DFT results

Calculations on LaTa2Sn2 (I4/mmm) with r2SCAN yield a density of electronic states g(E) within roughly 0.2 eV on either side of the Fermi level of 0.319 states/eV per atom. Calculations on Al2CdB6 (P6/mmm) with SCAN yield a density of electronic states g(E) within roughly 0.2 eV on either side of the Fermi level of 0.111 states/eV per atom. With PBEsol, we obtain for BaGe2 (P-3m1) a density of electronic states g(E) within roughly 0.2 eV on either side of the Fermi level of 0.163 states/eV per atom and an average band velocity magnitude at EF of 4.413 10⁵ m/s. With rVV10, we obtain for ordered PbNb0.5Ta0.5O3 (P4/mmm) (P = 8 GPa) a density of electronic states g(E) within roughly 0.2 eV on either side of the Fermi level of 0.416 states/eV per atom. Calculations on PdIn5 (P4/mmm) with HSE06 yield a density of electronic states g(E) within roughly 0.2 eV on either side of the Fermi level of 0.352 states/eV per atom. With r2SCAN, we obtain for Ta7Mo (I4/mmm) (+1.5% biaxial strain in the (001) plane) a density of electronic states g(E) within roughly 0.2 eV on either side of the Fermi level of 1.144 states/eV per atom and an average in-plane normal stress (+ tensile, − compressive) of 3.406 GPa. With rev-vdW-DF2, we obtain for Nb2MoTe6 (C2/m) (+1% biaxial strain in the (100) plane) (remark: doubtful) a density of electronic states g(E) within roughly 0.2 eV on either side of the Fermi level of 0.357 states/eV per atom. With rev-vdW-DF2, we obtain for Al2Rh3Pt3 (Pmmm) a density of electronic states g(E) within roughly 0.2 eV on either side of the Fermi level of 0.713 states/eV per atom. With WC, we obtain for CuNi2Ti3 (P-3m1) a density of electronic states g(E) within roughly 0.2 eV on either side of the Fermi level of 1.307 states/eV per atom. With r2SCAN, we obtain for Pd2Si (P6_3/mmc) (with the lattice vectors of Co2Si) a density of electronic states g(E) within roughly 0.2 eV on either side of the Fermi level of 0.290 states/eV per atom. Calculations on PdV2Ta6 (Immm) (uniaxially strained by +1.5% along [010], zero transverse strain) with r2SCAN yield a density of electronic states g(E) within roughly 0.2 eV on either side of the Fermi level of 0.870 states/eV per atom, an E_strain of 3.566 meV per atom and a stress along the uniaxial loading direction (positive for tension) of 4.366 GPa. With r2SCAN, we obtain for VO2 (Fm-3m) (with the lattice vectors of WO2) a density of electronic states g(E) within roughly 0.2 eV on either side of the Fermi level of 0.796 states/eV per atom, an average band velocity magnitude at EF of 1.364 10⁵ m/s, a spin polarisation of the electronic states near the Fermi level of 99.87 %, a shear modulus (VRH average) of 79.39 GPa, a Hill-averaged Young's modulus of 202.2 GPa and a C11 of 438.7 GPa. Calculations on FeAc2NaSe6 (Fm-3m) with PBEsol+SOC yield a density of electronic states g(E) within roughly 0.2 eV on either side of the Fermi level of 0.794 states/eV per atom, a largest atomic spin magnetic moment of 1.934 μ_B and a largest absolute orbital contribution to an atom's magnetic moment of 0.091 μ_B. With PBEsol, we obtain for Ru2LuBP (Cmcm) a density of electronic states g(E) within roughly 0.2 eV on either side of the Fermi level of 0.443 states/eV per atom, a shear modulus (VRH average) of 73.06 GPa, a Hill-averaged Young's modulus of 195.8 GPa, a Poisson's ratio from the Hill-averaged bulk and shear moduli of 0.340, a speed of sound (longitudinal, polycrystalline) of 5.576 km s⁻¹ and a transverse elastic wave velocity in the polycrystal of 2.745 km s⁻¹. Calculations on LaNi4Co (Cmmm) with r2SCAN yield a density of electronic states g(E) within roughly 0.2 eV on either side of the Fermi level of 0.739 states/eV per atom, a spin polarisation of the electronic states near the Fermi level of -56.66 % and a largest atomic spin magnetic moment of 1.837 μ_B. With r2SCAN+rVV10, we obtain for FeB (P-6m2) (-0.75% strain applied along the [1-100] axis) a density of electronic states g(E) within roughly 0.2 eV on either side of the Fermi level of 0.398 states/eV per atom, an average band velocity magnitude at EF of 3.974 10⁵ m/s, an E_strain of 0.580 meV per atom and a stress along the uniaxial loading direction (positive for tension) of -3.102 GPa. With HSE06, we obtain for ordered Hf0.5Zr0.5WSi (Amm2) a density of electronic states g(E) within roughly 0.2 eV on either side of the Fermi level of 0.329 states/eV per atom. Calculations on K3O4F (I4/mmm) with WC yield a density of electronic states g(E) within roughly 0.2 eV on either side of the Fermi level of 1.268 states/eV per atom. With rSCAN, we obtain for NiAlO3 (R3c) (with the lattice vectors of TiNiO3) a density of electronic states g(E) within roughly 0.2 eV on either side of the Fermi level of 0.214 states/eV per atom, a spin polarisation of the electronic states near the Fermi level of 100 % and a largest atomic spin magnetic moment of 1.009 μ_B. With SOGGA, we obtain for Sc4PdNi3 (R-3m) (-2% biaxial strain in the (0001) plane) a density of electronic states g(E) within roughly 0.2 eV on either side of the Fermi level of 0.665 states/eV per atom, an E_strain of 8.488 meV per atom and an average in-plane normal stress (+ tensile, − compressive) of -4.276 GPa. Calculations on Cu3Mo (Pm-3n) with mBEEF yield a density of electronic states g(E) within roughly 0.2 eV on either side of the Fermi level of 0.279 states/eV per atom, a spin polarisation of the electronic states near the Fermi level of 68.45 % and a largest atomic spin magnetic moment of 2.250 μ_B. With SOGGA, we obtain for Mn2CoIn (F-43m) (+1.2% biaxial strain in the (001) plane) (remark: doubtful) a density of electronic states g(E) within roughly 0.2 eV on either side of the Fermi level of 0.620 states/eV per atom, an average band velocity magnitude at EF of 1.766 10⁵ m/s, a spin polarisation of the electronic states near the Fermi level of 5.04 % and a largest atomic spin magnetic moment of 3.134 μ_B. With r2SCAN, we obtain for ordered Hf0.5Zr0.5CoZn (Amm2) (+1.5% [010]/[100] shear strain) a density of electronic states g(E) within roughly 0.2 eV on either side of the Fermi level of 0.519 states/eV per atom, an E_strain of 1.168 meV per atom and a stress in shear of 1.678 GPa. With r2SCAN, we obtain for Heusler GaCo2Fe a density of electronic states g(E) within roughly 0.2 eV on either side of the Fermi level of 0.385 states/eV per atom, an average band velocity magnitude at EF of 5.008 10⁵ m/s, a spin polarisation of the electronic states near the Fermi level of -4.59 % and a largest atomic spin magnetic moment of 2.914 μ_B. Calculations on 1T-TaS2 (P-3m1) with HSE06+D3(BJ) yield a density of electronic states g(E) within roughly 0.2 eV on either side of the Fermi level of 0.380 states/eV per atom and an average band velocity magnitude at EF of 6.772 10⁵ m/s. Calculations on TaPtS2Te2 (P3m1) with HSE06+D3(BJ) yield a density of electronic states g(E) within roughly 0.2 eV on either side of the Fermi level of 0.380 states/eV per atom. With r2SCAN+SOC, we obtain for TiSi2-type TiGe2 (biaxially strained by +1% in the (010) plane, cell otherwise fixed) a density of electronic states g(E) within roughly 0.2 eV on either side of the Fermi level of 0.345 states/eV per atom, an E_strain of 3.592 meV per atom and an average in-plane normal stress (+ tensile, − compressive) of 3.486 GPa. Calculations on Pd3Sc2Y (P4/mmm) with vdW-DF-C09 yield a density of electronic states g(E) within roughly 0.2 eV on either side of the Fermi level of 0.688 states/eV per atom. With vdW-DF-C09, we obtain for MoFe7 (P-6m2) a density of electronic states g(E) within roughly 0.2 eV on either side of the Fermi level of 1.156 states/eV per atom and a largest atomic spin magnetic moment of 0.031 μ_B. Calculations on CuPtNiTi (Pmmm) (P = 6 GPa) with HSE12s yield a density of electronic states g(E) within roughly 0.2 eV on either side of the Fermi level of 0.580 states/eV per atom and an average band velocity magnitude at EF of 3.579 10⁵ m/s. Calculations on Mg3AuIn2 (P4/mmm) with r2SCAN+SOC yield a density of electronic states g(E) within roughly 0.2 eV on either side of the Fermi level of 0.318 states/eV per atom. With r2SCAN, we obtain for TiNi2Ga (P4/mmm) (-1.6% biaxial strain in the (001) plane) a density of electronic states g(E) within roughly 0.2 eV on either side of the Fermi level of 0.732 states/eV per atom, an average band velocity magnitude at EF of 3.316 10⁵ m/s, an E_strain of 4.090 meV per atom and an average in-plane normal stress (+ tensile, − compressive) of -3.033 GPa.